Computed values

- MgGeN2 (P-4m2, No. 115), (210) facet: r2SCAN+rVV10 γ_surf 2.36 J m-2
- Fe2Pd (Fd-3m), (210) surface: r2SCAN meta-GGA γ_surf 2.08 J m-2
- YMnCo4 (P-6m2, No. 187), (30-31) facet: r2SCAN meta-GGA γ_surf 2.09 J m-2
- YTiTaO6 (Cm, No. 8), (10-1) facet: r2SCAN meta-GGA γ_surf 0.91 J m-2
- LiScAl2 (P4/mmm, No. 123), (111) facet: r2SCAN+rVV10 γ_surf 1.31 J m-2
- InSnBi (P63/mmc), (11-23) surface: r2SCAN+rVV10 γ_surf 0.50 J m-2
- Ba3Ge (Cmcm), (010) surface: r2SCAN+rVV10 γ_surf 0.41 J m-2
- Ti4GeB2N2 (P-6m2, No. 187), (10-11) facet: r2SCAN meta-GGA γ_surf 2.03 J m-2
- CoNiSi4 (P4/mmm, No. 123), (101) facet, treated as non-magnetic: DFT (PBEsol) γ_surf 1.51 J m-2
- Ba2NiWO6 (Fm-3m), (111) surface: r2SCAN+U γ_surf 1.07 J m-2
- Gd2Ta2O5N2 (I4_122, No. 98), (213) facet: r2SCAN meta-GGA γ_surf 1.38 J m-2
- Ir3InB (Pm-3m), (310) surface: r2SCAN meta-GGA γ_surf 1.81 J m-2